Task: estimate the PBEsol's harmonic phonons result for matlockite-type calcium hydride chloride.
Answer: signed band gap ZPR at fixed lattice parameters -579 meV and band gap renormalization at room temperature (fixed lattice) -762 meV

Task: estimate the PBEsol's harmonic phonons result for Y2CBr2 (P-3m1, no. 164).
Answer: signed band gap ZPR at fixed lattice parameters -121 meV and band gap renormalization at room temperature (fixed lattice) -148 meV